Computed values

KNb4O6 (P4/mmm)
functional: r2SCAN
magnetic moment per atom: 0.0 μ_B/atom

double perovskite TaLa₂NaO₆
functional: r2SCAN
magnetic moment per atom: 0.0 μ_B/atom